With r2SCAN, we obtain for FeRh2Ir9 [P4/mmm] a Fe–Ir nearest-neighbor distance of 2.69 Å, a smallest iridium–iridium separation d_min of 2.69 Å and a Rh–Ir nearest-neighbor distance of 2.70 Å. Calculations on Au2SnTe [P21/m] with HSE06 yield a calculated band gap of 0.00 eV. Calculations on AgCuGa2Se4 [I-4] with r2SCAN yield a C11 of 84.9 GPa, a C12 of 52.7 GPa, a C13 of 53.7 GPa, a C33 of 82.0 GPa, a C44 of 31.9 GPa and a C66 of 34.4 GPa. Calculations on Sr2LuRhO6 [P21/c] with r2SCAN yield a Sr-site Vzz of -3.91 ×10²¹ V/m², an asymmetry parameter of the electric field gradient at Sr of 0.71, a magnitude of the Sr quadrupole coupling constant of 28.9 MHz, a highest-frequency Sr NQR line of 4.61 MHz, a Lu-site Vzz of 1.63 ×10²¹ V/m² and an asymmetry parameter of the electric field gradient at Lu of 0.74.